Simulation summary

| formula | system | method | remark | (+4/+3) charge transition level above the VBM of amorphous HfO2 [eV] |
|---|---|---|---|---|
| H-decorated O vacancy near the interface of amorphous HfO2 on amorphous Al2O3 | depth in a-Al2O3 = 0.1 Å, relative to interface 1 | HISS | one site in one model; the glass itself may hold the carrier; the passivant doesn't stay bonded at the defect; the defect moves or rebonds away from this site; its depth differs with its charge; the same calculation in HSE06 missed its lab check | 0.40 |